clean GaN(0001)-2×2 with Ga adatoms, reaction C3H8(g) → CH(CH3)2* + H* (dissociative adsorption; CH(CH3)2 goes to the Ga rest atom and H to the Ga adatom) at an adatom and the nearest rest atom (bare Ga and bare Ga), 1.05 nm² cell by r²SCAN+rVV10 → R(C-Ga) in the transition-state geometry, new bond 2.22 angstrom, R(H-Ga) in the transition-state geometry, new bond 1.93 angstrom, TS bond length of the C–H bond that is cleaved 1.65 angstrom, lower bound on ν_imag at the transition state 1047 cm-1